Simulation summary

[GGA-PBEsol] orthorhombic VPd2Zn (Fmmm): magnetic moment per atom = 0.00 μB per atom